DFT results

Crystal	Space group	Case	Method	Remark	γ_surf [J/m2]
TiNb2Cu	P4mm	(110) surface, 9.2 Å film	DFT (PBEsol)	-	2.20
(010)-oriented Ag2ThBa2Se5 surface	No. 12	6.5 Å thick layer	r2SCAN meta-GGA	-	0.75
(100)-oriented Ga2AgLa8 surface	No. 12	18.1 Å thick layer	vdW-DF2	doubtful: it includes the strain energy of another functional's geometry	0.92
(110)-oriented Heusler SnPd2Y surface	-	4.7 Å thick layer	DFT (PBEsol)	-	1.07
(100)-oriented AgZrHf surface	No. 107	8.0 Å thick layer	MACE-MPA-0 (machine-learned potential)	-	1.68
Sc6Sn2Si	P-62m	(10-10) surface, 19.9 Å film	r2SCAN meta-GGA	-	1.37
(11-20)-oriented RbHS surface	No. 160	7.7 Å thick layer	HSE06 hybrid DFT	-	0.18
(11-20)-oriented AlZnAsS surface	No. 160	9.8 Å thick layer	r2SCAN meta-GGA	-	0.66